Calculations on the (110) surface of VCrRuGa (F-43m) (6.3 Å film) with r2SCAN (remark: doubtful) yield a magnetization M of 0.54 μB/atom.
With BEEF-vdW, we obtain for a (10-10) surface slab of Ga2MnMg6 (about 14 Å thick (on the ordered crystal's own axes), with Sn for the outermost Ga) a magnetization M of 0.33 μB/atom.